BaPdS2 (space group Cmcm, no. 63) was studied in r²SCAN with spin–orbit coupling (remark: The undoped crystal's own electrons and holes change the coefficient by 10 μV/K or more up to 10¹⁸ per cm³ at 300 K, up to 10¹⁹ at 600 K and up to 10²⁰ at 900 K, and the second set's often at heavier doping and lower temperature too. Those values, of which some even have their sign reversed, hang on the gap, and on giving electrons and holes the same relaxation time. r2SCAN usually makes a gap too narrow. HSE06 gives these bands a gap of 1.19 eV), where its ni at room temperature equals 9.4e+16 cm^-3, its ni at 600 K equals 6.3e+18 cm^-3 and its ni at 900 K equals 3.6e+19 cm^-3.